Compound & Space group & Theory & ΔE$_{f}$ [eV/atom] \\
\hline
Y2ScAlN4 & R3m & PET-OMat-S (machine-learned potential) & -1.55 \\